## amorphous SiO₂–HfO₂ dielectric stack incorporating a layer of Sn–Po–O with cation fractions of 75% Sn and 25% Po
r2SCAN meta-GGA results
remark: a learned potential made the glass
added thickness: 2.93 Å
energy per cation from its crystalline oxide: 0.571 eV

## amorphous SiO₂–HfO₂ dielectric stack incorporating a layer of In–Sr–O with cation fractions of 75% In and 25% Sr
r2SCAN meta-GGA results
remark: a learned potential made the glass
added thickness: 2.40 Å
energy per cation from its crystalline oxide: -0.026 eV